[DFT-r2SCAN] Ta16CdC8As7 (space group P-6m2): ρ_calc = 13.15 g/cm^3, decomposition energy ΔE_d (compound minus competing phases) = 58 meV per atom, atomisation energy per atom = 7.14 eV/atom, DOS(E_F) = 0.26 per eV per atom